DFT results

At the PET-OMat-S (machine-learned potential) level, TiCo5 [F-43m] shows a bulk modulus of 168 GPa.

According to PET-MAD-S 1.6 (machine-learned potential), La2Cu6Ga [P-3m1] has a bulk modulus of 76 GPa.

At the PET-OMat-S (machine-learned potential) level, PtMo2Si2 [C2/m] shows a bulk modulus of 207 GPa.

According to DFT (LDA), AgMnF3 [Pm-3m] has a bulk modulus of 111 GPa.

At the PET-OMat-S (machine-learned potential) level, Sr2VInAl2S8 [P-42m] shows a bulk modulus of 31 GPa.

According to DFT (PBEsol), MnFe8Ni3 [Pmmm] has a bulk modulus of 194 GPa.

At the hybrid DFT (HSE06) level, SrCaNI [R-3m] shows a bulk modulus of 49 GPa.

At the hybrid DFT (HSE06) level, Pd2Ge3 [P63/mmc] shows a bulk modulus of 117 GPa.

At the SevenNet-l3i5 (machine-learned potential) level, MgHg2S3 [Cm] (Cm order) shows a bulk modulus of 47 GPa.

At the HSE12s level, RuAgCo2Al4 [I4/mmm] shows a bulk modulus of 182 GPa.

According to DFT (PBEsol), CaLaFe4Ge4 [P4/mmm] has a bulk modulus of 113 GPa.

At the DFT (PBEsol) level, La2Cu2AlInGa4 [Pmm2] shows a bulk modulus of 86 GPa.